Simulation summary

Within LC-ωPBE-D3(BJ)/SMD//B3LYP-D4, the aqueous cleavage of the Al-N bond of AlCl2(H2O)-NH2 (a cluster model of AlN) by HBr (3 further explicit waters, etchant at 1 mol/L, its parts already together, a path on which the metal first binds the new group) (remark: this method missed its lab check; the metal has fewer neighbors than in many solids, so may react far more easily than its film; the metal may hold too few waters; ωB97M-V's barriers on metals are below measured ones) is found to have a Gibbs energy of activation at 25 °C taken as the largest increase from the reactants or any preceding minimum of 93.6 kJ/mol and a log10 of the pseudo-first-order Eyring rate constant per bond in s⁻¹ at 25 °C and 1 mol/L preassociated etchant of -3.6. Within DFT-r2SCAN, Si<sub>i</sub>–B<sub>Si</sub> in diamond cubic elemental silicon (Fd-3m) (total spin moment of 0 μB in the +1 charge state and 1 μB in the 0 charge state) (remark: one charge is never the lowest (negative U)) is found to have a mass-weighted lattice relaxation ΔQ between the +1 and 0 charge states of 4.78 amu^½ Å and a maximum atomic displacement between charge states +1 and 0 of 0.58 angstrom. Within PBEsol on HSE06 geometries, F<sub>N</sub>–As<sub>N</sub> in wurtzite gallium(III) nitride (charge +1, spin 1/2, about C1 symmetry, nucleus: Ga with 3 N at 1.92 to 1.94 Å, 2.9 Å from the atom with the most spin) (remark: this charge is never the stable one) is found to have an e²qQ/h for ⁶⁹Ga of 59.8 MHz and a spin-up minus spin-down electron count in the atom's Voronoi cell of 0.142 electrons. Within HSE06 on r2SCAN geometries, a Zn atom (bonded to 4 O; 3.89 Å from the defect) at interstitial H (charge -1; as H on metal; nearest metals Zn at 1.6 Å, Ga at 1.9 Å, Ga at 2.7 Å, Zn at 2.7 Å and Zn at 3.6 Å) in In-Ga-Zn oxide (amorphous, 1:3:2 metal atomic ratio) (remark: such values missed their lab check; a learned potential made the glass; usually not the lowest form at this charge) is found to have a C_Q (e²qQ/h) of ⁶⁷Zn of -22.9 MHz. SiH<sub>3</sub>SiH<sub>2</sub>SiH<sub>2</sub>* on Si-terminated IrSi(011) (b < a < c) at a preadsorbed Cl coverage of 8.9 nm⁻² (supercell area of 1.57 nm²) was studied in r2SCAN+rVV10//rev-vdW-DF2 (remark: the same calculation in rev-vdW-DF2 missed its lab check on clean surfaces; an adsorbate has partly split; an adsorbed state may be short-lived), where its adsorption energy relative to that on the clean surface (positive = destabilized) equals 1.37 eV. Within DFT-r2SCAN, an O atom (bonded to 3 Ga; to 3 Ga and 1 Zn without the defect; 1.74 Å from the defect) at interstitial H (charge +1; as a hydroxyl; nearest metals Zn at 2.5 Å, Ga at 2.6 Å, In at 2.6 Å, Ga at 2.8 Å and Ga at 2.8 Å) in In-Ga-Zn oxide (amorphous, 1:4:1 metal atomic ratio) (remark: not checked against measurements; a learned potential made the glass; includes a lasting rearrangement of the glass; without the cell's charged background, about 0.2 eV higher per unit of positive charge; with the core hole its sign may differ) is found to have an initial-state contribution to the O 1s binding energy shift from the average over O atoms in the defect-free film of -0.09 eV and a defect-induced initial-state shift in the O 1s binding energy of the same atom of -0.43 eV. An In atom (bonded to 6 O; 3.89 Å from the defect) at an O vacancy (charge 0; the missing O was bonded to 2 In, 1 Ga and 1 Zn; nearest metals Zn at 1.7 Å, Ga at 1.7 Å, In at 2.4 Å, In at 2.4 Å and Ga at 3.3 Å) in In-Ga-Zn oxide (amorphous, 4:1:1 metal atomic ratio) was studied in LAK on r2SCAN geometries (remark: such values missed their lab check, which had only other elements; a learned potential made the glass), where its quadrupole coupling constant C_Q of ¹¹⁵In equals -174 MHz. The reaction O-WCl4* + Si2H6 → O-WHCl3* + SiH2(SiH3)Cl (ligand swap with a co-reactant; following O-H* + WCl5 → O-WCl4* + HCl; the grafted W is bonded to one O and one OH of the surface) on α-cristobalite SiO2(101) with 4.9 single silanols per nm² (1.63 nm² cell) was studied in r2SCAN+rVV10 (remark: not checked against measurements; the reference surface relaxed to a lower form), where its adsorption energy prior to reaction, negative for binding equals -0.36 eV, its E(separated products) − E(separated reactants) equals 0.43 eV, its energy of the separated products relative to the separated reactants, at the best site found equals 0.35 eV, its product-complex energy relative to the separated reactants (products adsorbed, not yet desorbed) equals -0.15 eV and its energy cost of desorbing the gaseous product from the surface equals 0.57 eV. Within ωB97M-V/SMD//B3LYP-D4, the aqueous cleavage of the Si-N bond of Si(OSiH3)2(NH2)-NHSiH3 (a cluster model of silicon oxynitride) by two HF (3 further explicit waters, etchant at 1 mol/L, its parts already together, associative path) (remark: this method missed its lab check) is found to have a relative electronic energy of the pre-reactive complex (separated reactants set to zero) of -62.3 kJ/mol, an electronic energy of the first saddle point (Si–F bond making with H transfer) relative to the separated-reactant asymptote of -62.2 kJ/mol, a ΔE<sub>elec</sub> of the first intermediate (adduct) vs. separated reactants of -121.0 kJ/mol, an electronic energy of TS2 (2 H transfers) relative to the separated reactants of -84.8 kJ/mol, an electronic energy of the adduct intermediate IM2 with respect to the separated reactants of -103.6 kJ/mol and an E<sub>el</sub>(TS3, Si–F forming) − E<sub>el</sub>(separated reactants) of -104.7 kJ/mol. Within r2SCAN+rVV10, an unsupported (001) nanosheet comprising 2 cationic layers of m-HfO<sub>2</sub> (P21/c) (relaxed in-plane lattice parameters, as-cut surface areas, clean surfaces) (remark: not checked against measurements; the film left that phase as it relaxed, and what it became depends on the search) is found to have an energy gained by relaxing the in-plane lattice of 511.7 meV per cation. Within ωB97M(2) with measured sublimation enthalpies and rev-vdW-DF2's formation energy of the solid, the reaction Ru(acac)3(g) + 2 Al(CH3)3(g) → RuAl(s) + Al(acac)(CH3)2(g) + 5/2 CHCCCH(g) + 4 CO(g) + 21/2 H2(g) (acac: acetylacetonate) (remark: the same calculation in ωB97M-V missed its lab check) is found to have a Δ<sub>r</sub>H(298 K) of 12.53 eV. Within PBEsol on HSE06 geometries, V<sub>O</sub>–Y<sub>Al</sub> in alpha-aluminium oxide (R-3c) (charge +1, spin 1/2, about C1 symmetry, nucleus: O with 4 Al at 1.91 to 1.98 Å, 4.24 Å from the atom with the most spin) is found to have an isotropic part of the ¹⁷O hyperfine tensor of -24.2 MHz, a ¹⁷O anisotropic HFCC A<sub>aniso</sub> (A∥ = A<sub>iso</sub> + 2A_aniso) of -4.12 MHz, an eQV_zz/h at the ¹⁷O nucleus of 2.74 MHz and a spin-up minus spin-down electron count in the atom's Voronoi cell of 0.033 electrons. Within RPBE on r2SCAN geometries, substitutional Nb on the Ta site in amorphous Ta<sub>50</sub>Si<sub>20</sub>N<sub>30</sub> (mean value over the sites sampled) (remark: not checked against measurements; a learned potential made the glass) is found to have a substitutional formation energy referenced to bulk Nb and bulk Ta of -0.16 eV. An O atom (bonded to 3 Ga of the surface) of reacted N2O (split into N2 (with no bond to the surface) and O (on Ga)) on bare, unpassivated (110) GaAs (coverage = 0.74/nm2) was studied in r2SCAN on r2SCAN+rVV10 geometries (remark: other products may be lower), where its Bader charge on O in the ground state equals -1.26 e, its final-state Bader charge of O, including the core-hole charge equals -0.81 e and its Bader electrons gained by the adsorbate upon core-hole creation (overestimates the charge transfer) equals 0.55. Within detailed balance with unit sticking on rev-vdW-DF2, MoH2Cp2 adsorbed on Mo/Si-terminated tetragonal MoSi2(110) (remark: this method missed its lab check on binding energies) is found to have a common logarithm of the desorption rate coefficient k<sub>des</sub> in s⁻¹ at 200 °C of -12.8, a common logarithm of the desorption rate coefficient k<sub>des</sub> in s⁻¹ at 300 °C of -7.5 and a common logarithm of the desorption rate coefficient k<sub>des</sub> in s⁻¹ at 400 °C of -3.9. Within harmonic transition-state theory on rev-vdW-DF2, the reaction H2O* + F* → HF* + OH* on Pt(111) (remark: this method missed its lab check on barriers; a lower minimum than the products' lies just after the saddle; the saddle is mainly another motion than the bond's breaking) is found to have a log10 of the site-normalized backward rate constant in s⁻¹ at unit coverages, 300 °C of 12.4. Within transition-state theory on PBEsol with r2SCAN+rVV10's prefactor, Ta_1 on Mo(211) (remark: the same calculation in r2SCAN+rVV10 missed its lab check on barriers) is found to have a hopping rate per path in the second easiest direction at 25 °C of 1.5e-35 s⁻¹, a hopping rate per path in the second easiest direction at 100 °C of 4.5e-26 s⁻¹, a hopping rate per path in the second easiest direction at 250 °C of 2.9e-15 s⁻¹ and a hopping rate per path in the second easiest direction at 400 °C of 2.8e-09 s⁻¹. An O atom (bonded to 2 In and 1 Zn; 2.78 Å from the defect) at an O vacancy holding one H (charge -1; as H on metal; the missing O was bonded to 3 In; nearest metals In at 1.9 Å, In at 2.0 Å, In at 3.4 Å, In at 3.5 Å and Zn at 3.5 Å) in amorphous oxide of In and Zn in the atomic ratio 5:1 was studied in HSE06 on r2SCAN geometries (remark: such values missed their lab check; a learned potential made the glass; it may ionize in a larger cell; metals trap two of the electrons, and in HSE06 such forms are almost never as stable as charge +1), where its ¹⁷O quadrupolar coupling constant C_Q equals 4.69 MHz. An In atom (bonded to 5 O; to 6 O without the defect; 2.27 Å from the defect) at an O vacancy (charge +2; the missing O was bonded to 2 In and 1 Ga; nearest metals In at 1.9 Å, In at 2.3 Å, Ga at 2.6 Å, Ga at 3.1 Å and In at 3.2 Å) in amorphous oxide of In and Ga in the atomic ratio 1:1 was studied in DFT-r2SCAN (remark: such values missed their lab check, which had only other elements; a learned potential made the glass), where its quadrupole coupling constant C_Q of ¹¹⁵In equals -293 MHz and its electric-field-gradient (EFG) asymmetry η equals 0.45. Within DFT-r2SCAN, an O atom (bonded to 3 Ga; 3.15 Å from the defect) at an O vacancy holding one H (charge +1; as H on metal; the missing O was bonded to 3 Ga; nearest metals Ga at 1.9 Å, Ga at 2.2 Å, Ga at 2.2 Å, Ga at 3.2 Å and Ga at 3.4 Å) in amorphous Ga2O3 (remark: not checked against measurements; a learned potential made the glass; without the cell's charged background, about 0.2 eV higher per unit of positive charge; with the core hole its sign may differ) is found to have an initial-state contribution to the O 1s binding energy shift from the average over O atoms in the defect-free film of 0.06 eV and a defect-induced initial-state shift in the O 1s binding energy of the same atom of -0.20 eV. the fifth transition state in the aqueous cleavage of the Si-O bond of SiF3-OSiH3 (a cluster model of SiO2) by F⁻ (6 further explicit waters, etchant at 1 mol/L, associative path; at this point: Si-O breaks) was studied in ωB97M-V/SMD//B3LYP-D4, where its Wiberg bond order between the central Si and the leaving O equals 0.10, its IAO-derived charge of the silicon center equals 2.02 e and its IAO partial charge of the leaving oxygen atom equals -0.88 e. a Si dangling bond (backed by two O and one Ge) near the interface of SiO2 on Ge(001) (1.1 Å into the amorphous SiO2 from interface 2, total charge 0, reaction: Si• + HF → Si-F + H) was studied in DFT-HSE06 (remark: one path at one site in one model; not checked against measurements), where its reaction energy for infinitely separated reactants and products equals -0.48 eV. the transfer of one hydrogen atom from CH<sub>3</sub>OH* to the surface, leaving CH<sub>2</sub>OH*, on Rh(211) initially covered with 1.7 Cp rings/nm² (supercell area of 1.78 nm²) was studied in harmonic transition-state theory on RPBE//rev-vdW-DF2 (remark: the search may have missed a lower arrangement of the layer), where its lg(k<sub>fwd</sub>/s⁻¹) at 200 °C equals 6.6, its lg(k<sub>fwd</sub>/s⁻¹) at 300 °C equals 7.5, its lg(k<sub>fwd</sub>/s⁻¹) at 400 °C equals 8.2 and its log10 of the site-normalized backward rate constant in s⁻¹ at unit coverages, 300 °C equals 4.6. Within r2SCAN on HSE06 geometries, Si on La's site next to a vacancy of O in hexagonal La2O3 (P-3m1) (charge 0, spin 1/2, on the O site with 4 La at a mean 2.39 Å, about Cs symmetry, nucleus: La with 7 O at 2.36 to 2.77 Å, 3.99 Å from the atom with the most spin, mean of 2 alike) (remark: this charge is never the stable one) is found to have a spin-up minus spin-down electron count in the atom's Voronoi cell of 0.002 electrons.